DFT results

vdW-DF-C09 gives GaSb₃Se₄Te₂ (Cm, #8) a formation enthalpy of -0.26 eV per atom. MACE-MPA-0 (machine-learned potential) predicts that C₃NTi₄ (R3̄m, #166) has a cell volume per atom of 10.0 Å³ per atom. r2SCAN predicts that FeNi₃PtY (P6̄m2, #187) (remark: doubtful: it includes the strain energy of another functional's geometry) has a formation enthalpy of -0.36 eV per atom. r2SCAN predicts that a neutral Al-on-Ga antisite defect in Al₂GaInO₆ (R3, #146) (40-atom cell, from the pure elements) has a ΔEf of -2.93 eV. PBE gives a neutral vacant Nb site (site 2 of 2) in LaNb₂O₈Y (C2, #5) (24-atom cell) a theoretical largest spacing between adjacent energy levels near the Fermi level of 2.262 eV and a theoretical occupied-unoccupied gap of 0.000 eV. PBEsol gives Nb2CuAl (Pmmm) (under -0.5% of biaxial strain in the (001) plane ({100} on the underlying tetragonal axes)) a near-Fermi-level density of states (DOS, window half-width ≈ 0.4 eV) of 0.657 states/eV per atom. non-SCC DFTB+LJ (tight binding) gives a neutral vacant S site in 2H-molybdenum(IV) sulfide (P6₃/mmc, #194) (under +2.4% of biaxial strain in the (0001) plane, 24-atom cell) a theoretical largest spacing between adjacent energy levels near the Fermi level of 0.328 eV and a theoretical occupied-unoccupied gap of 0.293 eV. WC gives W2Ta2SeSTe6 (Pm) a formation enthalpy of -0.28 eV per atom. PBE gives a (100)-oriented surface of Co₂HfSi₂ (I4/mmm, #139) (7.4 Å film) (remark: doubtful: it includes the strain energy of another functional's geometry) a surface energy γ of 2.56 J/m^2. PBEsol gives O₆Sr₂TeZn (Fm3̄m, #225) a Hill-averaged shear modulus GH of 73.23 GPa, a VRH Young's modulus of 187.4 GPa, an elastic stiffness constant C11 of 224.8 GPa, an elastic stiffness constant C12 of 100.0 GPa, an elastic stiffness constant C44 of 81.50 GPa and a maximum phonon frequency at Γ (simulation cell) of 756.6 cm-1. MS2 gives a (110)-oriented surface of B1 lead sulphide (12.5 Å film) an E_vac − E_VBM of 4.60 eV. Measurements on PbS (Fm-3m) find an ionisation energy of 5 eV (photoemission threshold). r2SCAN predicts that GeO₁₆PbSi₄Sn₂ (Cm, #8) has a crystal density of 6.286 g/cm^3, an average nearest-neighbor distance ⟨dNN⟩ of 1.833 Å, a length of lattice vector a of 8.772 Å, a cell parameter along the b axis of 5.882 Å, a length of lattice vector c of 10.05 Å and a β (conventional cell) of 115.6 deg.